Simulation summary

Q: What does RPBE//rev-vdW-DF2 give for the reaction Ru(CH2)Cp(CO)2* → RuCp(CO)2* + CH2* on Ru(0001) (remark: this method puts whole depositions too far uphill)?
A: The ΔE_rxn (species adsorbed separately) is -0.80 eV.

Task: estimate the optB88-vdW//rev-vdW-DF2 result for the surface reaction CH3C(CH2)(CH3)N_ads → CH3C(CH3)N_ads + CH2_ads over Mo(110) (remark: not checked against measurements).
Answer: ΔE_rxn (species adsorbed separately) -0.18 eV